DFT results

Crystal, Symmetry, Theory, Real part of the dielectric function at 633 nm, Imaginary part of the dielectric function at 633 nm
YMgAg, P-62m, r²SCAN, -10, 17
Ti6CoTe2, P-62m, r²SCAN, 0.10, 21
Y2Au3Al, Fmmm, r²SCAN, -6.4, 12
CuGa6, Cmcm, r²SCAN, -40, 33